DFT results

Q: What does PBEsol give for the band of the Si-O stretch of OH bonded to Si (mixed with the antisymmetric Si-N stretch of NH bonded to two Si; motion of the slab's own bonds; 15 modes per cell) on β-Si₃N₄(0001) with surface densities of 6.0 nm⁻² for OH and 6.0 nm⁻² for NH (1.5 nm² cell)?
A: The ⟨d⟩ of the stretching bonds is 1.638 angstrom.

Task: estimate the r2SCAN+rVV10//rev-vdW-DF2 result for Pt(CH3)(CO)2 adsorbed on Si-terminated PtSi(011) (axes b < a < c) (remark: the same calculation in rev-vdW-DF2 missed its lab check).
Answer: formation energy taking Pt(s), CH₄(g), H₂O(g) and H₂(g) as the reference states 4.48 eV

Q: What does r2SCAN+rVV10 give for the reaction H* + H* → H2(g) (recombinative desorption) at the two atoms of one dimer (Si-H and Si-H) on H-covered Si(001)-2×1, with one Ga atom just under the site (2.36 nm² cell)?
A: The TS distance between the two H atoms that become bonded is 1.03 angstrom, the TS bond length of the shorter of the two Si–H bonds that are cleaved is 1.63 angstrom, the TS bond length of the longer of the two Si–H bonds that are cleaved is 2.04 angstrom and the lower bound on the imaginary frequency of the transition state is 968 1/cm.

Q: What does r2SCAN-D4//ωB97X-D3(BJ) give for the reaction Co(CO)(NO)(g) + e⁻ → Co(NO)(g) + CO⁺(g) + 2e⁻ (remark: not checked against measurements; a ground state's spin is unsure; lacks the spin-orbit correction)?
A: The reaction threshold energy from thermochemistry at 0 K is 16.24 eV.

Q: What does ωB97X-D3(BJ) give for gaseous GaHF2⁻ (doublet, anion of: difluorohydridogallium)?
A: The mode 1 harmonic frequency (6 modes sorted low to high) is 190 1/cm, the mode 2 harmonic frequency (6 modes sorted low to high) is 530 1/cm, the mode 3 harmonic frequency (6 modes sorted low to high) is 532 1/cm, the mode 4 harmonic frequency (6 modes sorted low to high) is 555 1/cm, the mode 5 harmonic frequency (6 modes sorted low to high) is 560 1/cm and the mode 6 harmonic frequency (6 modes sorted low to high) is 1677 1/cm.

Q: What does r2SCAN+rVV10 give for the etch step (*Si)SiH2F + HF(g) + H2O(g) → *SiH + H2O(g) + SiH2F2(g) (HF breaking the last Si-Si back bond, with H2O as the proton's relay) on Si(111) with a monolayer of H (one on each outermost Si atom) (1.15 nm² cell)?
A: The change in outward dipole moment per cell after the reaction step and removal of any gaseous product, relative to the surface before the step is 0.07 e Å.

Q: What does harmonic transition-state theory on optB88-vdW//rev-vdW-DF2 give for the reaction SiH4* + F* → SiH3* + HF* on Mo(110) precovered with 7.1 F per nm² (1.12 nm² cell) (remark: the same calculation in rev-vdW-DF2 missed its lab check on clean surfaces' barriers; the layer rearranges into a higher form than its reference, and a lower one may exist; an adsorbed state may be short-lived; only an estimate, as no saddle converged)?
A: The log10 of the reverse rate constant in s⁻¹ at 300 °C, per site at unit coverages is 10.3.

Q: What does binary-encounter-Bethe (BEB) theory on Hartree-Fock orbitals with an ωB97M-V threshold give for gaseous Al(CF3)Cl2 (name: dichloro(trifluoromethyl)aluminium) (remark: not checked against measurements)?
A: The electron-impact ionisation rate coefficient for Maxwellian electrons at kT = 2 eV is 8.9e-17 m³/s, the electron-impact ionisation rate coefficient for Maxwellian electrons at kT = 3 eV is 1.1e-15 m³/s, the electron-impact ionisation rate coefficient for Maxwellian electrons at kT = 5 eV is 9.8e-15 m³/s and the electron-impact ionisation rate coefficient for Maxwellian electrons at kT = 10 eV is 6.4e-14 m³/s.

Q: What does ωB97M-V//ωB97X-D3(BJ) give for the electron-induced heterolytic cleavage OsOCl₃ → OsCl₃⁺ + O⁻ in the gas phase (remark: not checked against measurements)?
A: The reaction threshold energy from thermochemistry at 0 K is 12.37 eV.

Q: What does r2SCAN + Kubo-Greenwood on PBEsol geometries give for oxygen atoms randomly occupying nitrogen lattice sites in HfN in Fm-3m (5.8 per 100 lattice sites, or 12% of the N sites, atoms at rest, averaged over directions) (remark: not checked against measurements)?
A: The residual (zero-temperature) resistivity is 13.8 micro-ohm cm and the residual resistivity per unit defect concentration is 2.4 μΩ cm per % of sites.

Task: estimate the r2SCAN + Boltzmann transport with a constant mean free path result for LaRh₂P₂ in P4/nmm (r2SCAN structure) (remark: this method missed its lab check; so anisotropic that a polycrystal's value can lie far from the mean).
Answer: effective carrier density derived from the magnitude of the averaged Hall coefficient at 295 K 1.34 ×10²² cm⁻³ and μH(295 K) per nm of mean free path 2.47 cm²/(V s)

Q: What does r2SCAN+rVV10 give for HfCl4 adsorbed on pristine amorphous HfO₂ (1.19 nm² cell) (remark: one patch of a glass that a learned potential made; the adsorbed molecule has a nearly broken bond)?
A: The d(Hf_ads–O_surf), shortest is 2.04 angstrom, the d(Cl_ads–Hf_surf), shortest is 2.45 angstrom, the percentage elongation of the most stretched Hf-Cl bond of the adsorbate is 22 % and the net molecular charge in the adsorbed state (Bader partitioning) is -0.10 e.

Q: What does r2SCAN with semicore states give for an O atom (bonded to 2 Ga and 1 Zn at 1.81 to 2.01 Å) in underdense amorphous InGaZnO₄ of density 5.53 g/cm³ (defect-free, quenched sample 6) (remark: such values missed their lab check; a learned potential made the glass)?
A: The ¹⁷O C_Q is 4.82 MHz.

Q: What does r2SCAN+rVV10 give for the reaction O-H* + HfCl4 → O-HfCl3* + HCl at a full inhibitor layer of butanethiol (bound by BuSH → C4H9S* + H*; 0.7 per nm²) on a-SiO₂ in the dried state (surface concentration of free OH: 1.4/nm²) with Si sites that are strained and exposed (1.45 nm² cell) (remark: not checked against measurements; one patch of a glass that a learned potential made; the slab has a lower form)?
A: The energy of the transition state with respect to the separated reactants is -0.28 eV, the transition-state energy relative to the adsorbed state is 0.77 eV, the shift of the transition-state energy by the inhibitor, inhibited less uninhibited surface, each at its best site is 0.05 eV, the ΔEr for forming the adsorbed products from the non-interacting reactants is -0.41 eV and the ΔE_rxn (separated reactants → separated products) is -0.09 eV.

Q: What does optB86b-vdW on r2SCAN geometries give for vacancy-mediated migration of hafnium in TiSi₂ in Fddd (on Ti's site, paired with a vacancy of Ti, axes a < b < c) (remark: not checked against measurements)?
A: The solute–vacancy binding energy (positive = attractive) is 0.06 eV.

Task: estimate the ωB97X-D3(BJ) result for gaseous i-C3F7I (name: heptafluoro-2-iodopropane).
Answer: q_Hirshfeld per F atom -0.06 e, minimum Hirshfeld charge on a single C atom -0.02 e, highest net charge on an individual carbon atom from Hirshfeld population analysis 0.19 e and Hirshfeld atomic charge of I 0.08 e

Q: What does r2SCAN ΔSCF on r2SCAN+rVV10 geometries give for a surface Si atom (bonded to 3 Co and 3 Si, and to C of the adsorbate; level with the adsorbate-free surface's top heavy atom) beside intact adsorbed CH3 on bare CoSi2(111), ending in a Si-Co-Si trilayer (coverage 0.91 per nm²) (remark: its lab check passed, but had no case like this)?
A: The Si 2p3/2 binding energy (referenced to the Fermi level, calibrated to one measured line) is 98.95 eV, the ΔEB(Si 2p3/2) relative to the substrate line is -0.44 eV, the initial-state contribution to the Si 2p3/2 core-level shift relative to the substrate peak is -0.45 eV and the final-state contribution to the Si 2p3/2 core-level shift relative to the substrate peak is 0.01 eV.

Task: estimate the r2SCAN+rVV10 result for the reaction Hf* + 4 F* + 3 Sn(acac)2(g) → HfF(acac)3(g) + 3 SnF(acac)(g) at the added Hf atom (originally bonded to 6 F) on HfF4(100) with one added HfF4 unit (1.52 nm² cell) (remark: this method missed its lab check on which materials etch).
Answer: energy of the overall reaction per atom removed 1.12 eV

Q: What does ωB97M-V without VV10//ωB97X-D3(BJ) give for gaseous Pt(MeCp)Me (name: methyl(methylcyclopentadienyl)platinum) (remark: a ground state's spin is unsure)?
A: The permanent electric dipole moment is 1.47 D.

Q: What does RPBE ΔSCF on r2SCAN+rVV10 geometries give for a surface Ni atom (bonded to 4 Si, and to Ga of the adsorbate; 0.1 Å below the adsorbate-free surface's top heavy atom) beside reacted GaMe3 (split into CH3Ga (on Ni and Si) and 2 × CH3 (on Si)) on bare Pnma-NiSi(010) (shortest cell edge along b) (coverage 0.89 per nm²) (remark: its lab check passed, but had no case like this; the thin slab distorts; the surface is metastable, as it has a lower form; its calibration, in a metal, may not carry over; other products may be lower)?
A: The Ni 2p3/2 binding energy (referenced to the Fermi level, calibrated to one measured line) is 853.14 eV.

Q: What does PBEsol (partly with r2SCAN force constants) + T-matrix and Boltzmann transport give for an erbium dopant on an indium site in zinc-blende InP in F-43m (neutral, 1e20 defects/cm³) (remark: the same calculation in r2SCAN missed its lab check)?
A: The LTC at 300 K with the defect modelled solely by its mass difference ΔM is 32.6 W m-1 K-1 and the κL (300 K, defect IFC perturbation only) is 22.6 W m-1 K-1.

Q: What does ωB97M-V//ωB97X-D3(BJ) give for the gas-phase dissociation Ru(allyl)(cod)⁺ → Ru(cod)⁺ + allyl (cod: 1,5-cyclooctadiene) (remark: not checked against measurements)?
A: The dissociation energy (T = 0 K) is 2.69 eV.

Q: What does r2SCAN + a Boltzmann size-effect model give for epsilon-Cu₃Sn in Pmmn ((010) top surface, current along [100], single crystal with fully diffuse surfaces, with the a axis shorter than b) (remark: not checked against measurements; its bulk resistivity comes from a calculation that missed its lab check)?
A: The resistivity at 295 K for a film thickness of 5 nm is 14.9 micro-ohm cm, the resistivity at 295 K for a film thickness of 10 nm is 10.2 micro-ohm cm and the resistivity at 295 K for a film thickness of 20 nm is 7.72 micro-ohm cm.

Task: estimate the HSE06+D3(BJ) result for a dangling O bond (O bonded to only one Hf) near the amorphous HfO₂/single-layer MoS₂ interface (2.0 Å into the amorphous HfO2 from interface 1) (remark: one site in one model; a metastable level; this method missed its lab check).
Answer: vertical level above valence band of monolayer MoS2 (charge 0 to -1) 2.27 eV, energy gained by relaxing the defect in charge state -1 from the geometry of charge state 0 1.43 eV and mass-weighted atomic displacement on charge capture or emission, ΔQ (0/-1) 5.3 amu^½ Å